DFT results

* elementary step SiClF2* + * → SiF2* + Cl* on Mo5Si3(110) with Si termination: rev-vdW-DF2 r(Si···Cl) of the scissile bond in the transition structure 2.59 Å, rigid-slab imaginary frequency at the first-order saddle point, given as a positive number 46 cm⁻¹, net adsorbate charge at the transition state from Bader analysis -0.60 e, E_ZPE(TS) − E_ZPE(IS) -0.02 eV